When RaPdI6 in R-3m is calculated with r2SCAN meta-GGA, the E_form is -1.00 eV per atom. We ran MS0 on Sn2CN4 in Aea2, no. 41 and found that its E_form is 0.35 eV per atom.